4Hb-tantalum disulphide, tellurium replacing tantalum (Te(Ta)) (site 1 of 2), with 25% tellurium by r2SCAN+D3(BJ) → a-axis lattice constant 3.417 Å, cell length c 23.99 Å, ⟨d⟩ from the doped site to its 6 NNs 2.604 Å, volumetric strain based on volume per atom 5.544 %
PdSnSe4, neutral Se vacancy (next to 2 Pd and 1 Sn) in a sheet, 36-atom cell, from the pure elements by DFT (PBEsol) → E_form 1.18 eV